Computed values

Formula	Symmetry	Case	Theory	Remark	Result	experiment
MnS2	Pa-3, No. 205	-	DFT-PBE	-	near-Fermi-level density of states (DOS, window half-width ≈ 0.4 eV) 0.574 states/eV per atom; spin polarization near EF -95.15 %; maximum local spin moment 1.066 Bohr magnetons	MnS2 (pyrite, Pa-3): ordered moment 5 μB (for Mn)
zinc blende HgTe(110)	-	slab thickness = 13.8 Å	DFT-HSE06	-	calculated Eg^dir 0.923 eV	bulk HgTe (zincblende, F-43m): band gap 0.0 eV (298 K, zero-gap, direct)
CaMgF4	P4/mmm	-	DFT-PBEsol	-	mean atomic volume 11.7 Å³/atom	-
corundum-type In2O3(0001)	R-3c, No. 167	slab thickness = 4.9 Å	CHGNet 0.3.0+D3(BJ) (machine-learned potential)	-	surface energy 1.06 J/m2	-
Ta2NbGe6	C222, No. 21	-	DFT-r2SCAN	-	near-Fermi-level density of states (DOS, window half-width ≈ 0.4 eV) 0.315 states/eV per atom	-
Ag2Cd(001)	Immm, No. 71	slab thickness = 9.0 Å	DFT-PBEsol	-	WF 4.32 eV	-
K9Te3H2F	P-3m1, No. 164	-	DFT-PBEsol	-	a 7.416 Å; c 9.085 Å	-
RuCoAl2(110)	P4/mmm, No. 123	slab thickness = 6.2 Å	DFT (LDA)	-	magnetic moment 0.12 μB per atom	-
ordered W0.5Mo0.5C	Pmm2, No. 25	neutral vacant C site (VC) (next to 4 Mo and 2 W), 32-atom cell, chemical potentials of the pure elements	DFT-PBEsol	-	E_f 2.48 eV	-
WMo5	P2/m, No. 10	-	DFT-PBE	-	near-Fermi-level density of states (DOS, window half-width ≈ 0.2 eV) 0.581 states/eV per atom	-
RuCuAl2	P4/mmm, No. 123	Si substitutional on Al (SiAl), 1 out of 16	PET-OMat-S (machine-learned potential)	-	ΔE_sub 0.67 eV	-
Pb5Sb	R32, No. 155	neutral Pb antisite on the Sb site (PbSb), periodic cell with 24 atoms	optB88-vdW	-	near-Fermi-level density of states (DOS, window half-width ≈ 0.4 eV) 0.535 states/eV per atom	-
Y3In3AlGaN8	Cm	-	revPBE	doubtful: it includes the strain energy of another functional's geometry	formation energy per atom -0.41 eV/atom	-
CdCl2	R-3m	neutral Cl vacancy, 48-atom cell	r2SCAN+D3(BJ)	-	net magnetic moment of the simulation cell (spin only) 1 Bohr magnetons; maximum local spin moment 0.061 Bohr magnetons	-
LiCl(10-10)	P6_3mc, No. 186	slab thickness = 13.6 Å	DFT-HSE06	-	calculated Eg^dir 7.060 eV	bulk LiCl (NaCl structure, Fm-3m): band gap 9.4 eV
ordered PtGe0.5Si0.5(100)	Pmma, No. 51	slab thickness = 4.9 Å	PET-OMat-S (machine-learned potential)	-	surface energy 0.50 J/m2	-
Al5As4Sb	I-4m2	(100) surface, 4.1 Å film	DFT-PBEsol	-	E_vac − E_CBM 3.75 eV	-
Pd2Ni5(100)	C2/m, No. 12	slab thickness = 4.2 Å	DFT (LDA)	-	surface energy 2.47 J/m2	-
HfO2	Pca21	(100) surface, 7.8 Å film	vdW-DF-cx	-	calculated Eg^dir 4.083 eV	bulk HfO2 (phase not stated): smallest direct gap 5.9 eV
BiSb3O4Br4	-	Sn substitutional on Sb (SnSb) (site 2 of 2) in a sheet, 1 out of 6	DFT (LDA)	doubtful	ionisation energy 5.97 eV	-
InAs	-	slab model of the (001) surface, roughly 14 angstroms thick	DFT-PBEsol	-	WF 4.67 eV	-
3R-CuInO2	-	Mg substitutional on Cu (MgCu), 1 out of 7	PET-MAD-S 1.6 (machine-learned potential)	-	ΔE_sub -1.88 eV	-
PtNiGeSi	Pmn2_1, No. 31	-	DFT-r2SCAN	doubtful: it includes the strain energy of another functional's geometry	formation energy per atom -0.47 eV/atom	-
RuNiAl2	P4/mmm, No. 123	-	DFT-PBEsol	without LO-TO splitting	highest Γ-point phonon frequency 386 cm⁻¹	-